First-principles data

amorphous SiO2 with 4.1 F per nm², ligand transfer F* + SiCl(CH3)3 → Cl* + SiF(CH3)3, which hands Cl to a top Si atom (originally bonded to 3 O and 1 F), 1.45 nm² cell | RPBE//r2SCAN+rVV10 (remark: r2SCAN+rVV10 missed its lab check on barriers; one patch of a glass that a learned potential made; the surface is metastable, as it has a lower form) | intrinsic activation energy (relative to the adsorbed reactant): 2.06 eV | transition state energy with respect to the separated reactants: 2.32 eV | reverse barrier from the adsorbed products: 0.79 eV | overall energy barrier, desorption included (largest energy rise from any state to any later state): 2.32 eV